Calculated properties

| Crystal | Space group | System | Method | Result |
|---|---|---|---|---|
| Ca₂MgNSb | No. 123 | - | PBEsol | VRH shear modulus G 55.62 GPa; Hill-averaged Young's modulus 130.9 GPa; single-crystal elastic constant C11 140.1 GPa; single-crystal elastic constant C12 17.10 GPa; single-crystal elastic constant C13 39.52 GPa; single-crystal elastic constant C33 137.1 GPa |
| GaAl2AsSb2 | P3m1 | - | PET-OMat-S (machine-learned potential) | VRH shear modulus G 29.79 GPa; Hill-averaged Young's modulus 74.79 GPa; single-crystal elastic constant C11 93.62 GPa; single-crystal elastic constant C12 35.30 GPa; single-crystal elastic constant C13 21.84 GPa; single-crystal elastic constant C33 112.8 GPa |
| LuNbS₂O₂ | No. 5 | - | SevenNet-l3i5+D3(BJ) (machine-learned potential) | VRH shear modulus G 36.37 GPa; Hill-averaged Young's modulus 97.45 GPa; maximum zone-centre vibrational frequency of the computational cell 622.5 1/cm; VRH Poisson's ratio 0.340; speed of sound (longitudinal, polycrystalline) 4.936 km s⁻¹; vt (polycrystal) 2.432 km s⁻¹ |
| GeSiO₄ | No. 13 | - | r2SCAN | VRH shear modulus G 185.8 GPa; Hill-averaged Young's modulus 460.3 GPa; VRH Poisson's ratio 0.239; speed of sound (longitudinal, polycrystalline) 9.982 km s⁻¹; vt (polycrystal) 5.848 km s⁻¹ |
| LiCu₂Si | No. 225 | under an applied pressure of 10 GPa | PET-OMAD-S (machine-learned potential) | VRH shear modulus G 64.76 GPa; Hill-averaged Young's modulus 170.2 GPa; single-crystal elastic constant C11 184.9 GPa; single-crystal elastic constant C12 136.7 GPa; single-crystal elastic constant C44 122.2 GPa; VRH Poisson's ratio 0.314 |
| Nb₂Ni | No. 140 | - | SevenNet-0 (machine-learned potential) | VRH shear modulus G 29.54 GPa; Hill-averaged Young's modulus 84.55 GPa; single-crystal elastic constant C11 238.2 GPa; single-crystal elastic constant C12 186.8 GPa; single-crystal elastic constant C13 181.6 GPa; single-crystal elastic constant C33 267.5 GPa |
| CaV₂PdO₈ | No. 147 | - | PBEsol | VRH shear modulus G 21.27 GPa; Hill-averaged Young's modulus 53.95 GPa; single-crystal elastic constant C11 64.40 GPa; single-crystal elastic constant C12 1.85 GPa; single-crystal elastic constant C13 46.08 GPa |
| TaV₂Si₆ | No. 21 | - | PET-OMat-S (machine-learned potential) | VRH shear modulus G 126.3 GPa; Hill-averaged Young's modulus 305.1 GPa; VRH Poisson's ratio 0.208; speed of sound (longitudinal, polycrystalline) 7.454 km s⁻¹; vt (polycrystal) 4.526 km s⁻¹; ΘD (elastic) 625.1 K |